When wz-AlN with a cation-site La concentration of 16.7% ((0001) film at 0% biaxial strain, one quasi-random Al40La8N48 cell, uniform polarization reversal through the layered hexagonal structure) is calculated with r2SCAN+rVV10, the cell volume per cation at the saddle point is 23.65 Å3, the c/a at the transition state is 1.598 and the calculated band-gap energy (at the transition state) is 2.15 eV.